Simulation summary

| crystal | symmetry | theory | remark | mixing energy relative to Ca2PdAu and Ca2CuAu in the P4/mmm structure [meV atom⁻¹] |
|---|---|---|---|---|
| Ca6CuPd2Au3 | Cmmm | SCAN | doubtful: it includes the strain energy of another functional's geometry | -4.619 |